Crystal; Symmetry; System; Theory; Remark; ²⁹Si HFC Axx (principal value of smallest magnitude) [MHz]; ²⁹Si principal hyperfine coupling constant (intermediate in magnitude) [MHz]; ²⁹Si principal hyperfine coupling constant of largest magnitude [MHz]
4H-silicon carbide; -; vanadium incorporated on the Si sublattice next to F incorporated on the C sublattice, 4H polytype, charge 0, spin 1, on the hexagonal site of Si and the quasi-cubic site of C, about Cs symmetry, nucleus: Si with 4 C at 1.87 to 1.90 Å, 3.16 Å from the atom with the most spin, mean of 2 alike; HSE06 hybrid DFT; the isotropic part lacks core polarization; -7.95; -8.11; -10.1
diamond cubic Si; Fd-3m; As on Si's site next to S on Si's site, charge 0, spin 1/2, about Cs symmetry, nucleus: Si with 4 Si at 2.36 to 2.37 Å, 5.87 Å from the atom with the most spin, mean of 2 alike; HSE06 hybrid DFT; "the cell is far too small for this state; the isotropic part lacks core polarization"; -20.8; -21.2; -22.7